Calculated properties

formula	space group	case	method	remark	result
O at the [1-10] Σ11 (113) symmetric tilt grain boundary in bcc Mo	-	area per solute atom of 0.99 nm²	RPBE	the same calculation in r2SCAN missed its lab check	segregation energy from an interstitial site in bulk Mo (negative if bound) (most stable site) -2.26 eV
gallium-doped tetragonal Hf0.5Zr0.5O2 (space group P42/nmc) with Ga on 12.5% of its cation sites and compensating vacancies on 3.12% of its O sites	-	epitaxially strained to the (001) plane of the polar phase at -2% biaxial strain, in its own lowest-energy orientation, single Hf14Zr14Ga4O62 SQS	PBEsol	the same calculation in r2SCAN+rVV10 missed its lab check; the tetragonal cell is distorted, and is tetragonal only on average	mean static permittivity (at fixed strain) 28.4; static permittivity normal to the film (at fixed strain, with its fourfold axis in the film's plane) 31.5; lowest principal static permittivity (at fixed strain) 24.5; middle principal static permittivity (at fixed strain) 27.3; highest principal static permittivity (at fixed strain) 33.3
SiH2(NEt2)2 adsorbed on Si(100)-(2×1), with one Cl on each dimer atom	-	molecularly adsorbed at 0.42 per nm²	r2SCAN+rVV10	-	net Bader charge on the adsorbate 0.02 e; vacuum level shift on adsorption -0.10 eV
baddeleyite (zirconium oxide)	-	Te dopant on an O site (Te_O), oxygen site having 4 zirconium neighbours, mean distance 2.21 Å, excess of spin-up over spin-down worth 1 μB at charge +3 and 0 μB at charge +2, charge +2 relaxed to a metastable form	r2SCAN	it has rearranged away from the named sites; one charge is never the lowest (negative U); this method missed its lab check	transition level above valence band (+3/+2) 1.74 eV; transition level below conduction band (+3/+2) 2.42 eV
amorphous form of In2O3	-	O atom (bonded to 3 In at 2.04 to 2.10 Å) (the 3rd highest in coupling of 3 such), defect-free, melt-quenched sample 1	HSE06 on r2SCAN geometries	such values missed their lab check; a learned potential made the glass	quadrupole coupling C_Q of ¹⁷O 3.78 MHz
anatase TiO2	I41/amd	B on O's site, in the growth that favours it most, with chemical potentials relative to the elements of -0.57 eV for B and -3.89 eV for O	r2SCAN with HSE06 band edges + a hydrogenic model with r2SCAN's band mass	not checked against measurements	formation energy with Fermi level at valence band top (charge +4) -12.20 eV; formation energy with Fermi level at valence band top (charge +3) -8.64 eV; formation energy with Fermi level at valence band top (charge +2) -5.04 eV; formation energy with Fermi level at valence band top (charge +1) -1.43 eV; formation energy with Fermi level at valence band top (charge 0) 2.20 eV
reaction Ir(cod)Cp(g) + 13 NH3(g) → Ir(s) + 13 HCN(g) + 43/2 H2(g)	-	cod: 1,5-cyclooctadiene	ωB97M-V with measured sublimation enthalpies	this method missed its lab check	reaction enthalpy at 298 K 23.49 eV
transition state for protolytic elimination of HF from WF6 + (CH3)2NNH2 to form W(CH3N(CH3)NH)F5 in the gas phase	-	on the singlet potential energy surface	ωB97X-D3(BJ)	-	H-F distance (forming bond) 1.18 Å; H-F Mayer bond order (forming bond) 0.46
polar o-HfO2 with 3.12% of the cations replaced by Ca and 1.56% of the O sites left vacant as compensation	-	ε_biax = -3%, (111) film, one Hf31CaO63 SQS, monodomain, axes: 1 long, 3 along P (P = 0 in fluorite)	PBEsol	not checked against measurements	piezoelectric constant d33,f of a clamped film (along its normal) -4.19 pm/V
H2S on the SrO-terminated, hydroxylated tetragonal SrTiO3(001) surface (3.3 nm⁻² OH bridging two Sr atoms, 3.3 nm⁻² lattice OH)	-	molecularly adsorbed at 0.83 per nm²	r2SCAN+rVV10	not checked against measurements; the real surface's reconstruction is left out; the surface is metastable, as it has a lower form; at best metastable, as a reacted form is lower in r2SCAN+rVV10	adsorption energy (negative if bound) -0.69 eV
amorphous phase of In-Ga-Zn-O with 2:1:1 cation stoichiometry	-	O atom (bonded to 2 In, 1 Ga and 1 Zn; 3.51 Å from the defect) at an O vacancy (charge 0; the missing O was bonded to 3 In and 1 Zn; nearest metals Zn at 1.7 Å, In at 2.1 Å, In at 2.1 Å, In at 2.6 Å and In at 3.5 Å)	HSE06 on r2SCAN geometries	such values missed their lab check; a learned potential made the glass	quadrupole coupling C_Q of ¹⁷O 3.47 MHz
Co(Me-amd)2 adsorbed on Al/Co-terminated CoAl(110)	-	Me-amd: N,N'-dimethylacetamidinate	rev-vdW-DF2	-	zero-point energy change on adsorption 0.12 eV; net Bader charge on the adsorbate -0.67 e; work function change on adsorption (one adsorbate per 1.6 nm²) -1.61 eV; highest harmonic wavenumber of the adsorbate 3071 cm-1
the reaction CF3C(O)2CHC(CF3)O* → CF2C(O)CHC(CF3)(O)O* + F* on Cu(111)	-	-	rev-vdW-DF2	not checked against measurements	reaction energy (each species adsorbed separately) 0.62 eV
the aqueous equilibrium [MoF(H2O)5]²⁺ ⇌ [MoF(OH)(H2O)4]⁺ + H⁺	-	-	ωB97M-V/SMD//B3LYP-D4 with no outer waters and a literature proton hydration energy	this method missed its lab check; the method's mean absolute error on like measurements is 4.1 log units	pKa at 25 °C 1.0; standard Gibbs energy of reaction at 25 °C 5.8 kJ/mol
amorphous Si3N4 with 4.3 NH2 and 4.3 NH per nm²	-	reaction Ru(tmm)(CO)3 → Ru(tmm)(CO)2* + CO (Ru(tmm)(CO)3 = tricarbonyl(trimethylenemethane)ruthenium), 1.16 nm² cell, gas at 10 Pa	transition-state theory on ωB97M-V//r2SCAN+rVV10	r2SCAN+rVV10 missed its lab check on sticking probabilities; its edge-sharing tetrahedra may be unusually reactive; one patch of a glass that a learned potential made; the slab has a lower form	Arrhenius activation energy of the reaction from the adsorbed state (250 °C) 1.55 eV; log10 of the rate constant of the reaction from the adsorbed state in s⁻¹ (250 °C) -2.0; log10 of the reverse rate constant in s⁻¹ (250 °C) 2.7; log10 of the reaction probability per collision (250 °C) -13.2
ZnInGaO4	R3m	Er on In's site, ordered model, neutral, 1e20 defects/cm³	PBEsol (partly with r2SCAN force constants) + T-matrix and Boltzmann transport	the same calculation in r2SCAN missed its lab check; the real, disordered material conducts heat much less well	mean phonon-defect scattering rate from the force-constant change alone (0.5 THz) 0.0016 ns⁻¹; mean phonon-defect scattering rate from the force-constant change alone (1 THz) 0.023 ns⁻¹; mean phonon-defect scattering rate from the force-constant change alone (1.5 THz) 0.11 ns⁻¹; mean phonon-defect scattering rate from the force-constant change alone (2 THz) 1.1 ns⁻¹; mean phonon-defect scattering rate from the force-constant change alone (3 THz) 8.2 ns⁻¹; mean phonon-defect scattering rate from the force-constant change alone (4 THz) 14 ns⁻¹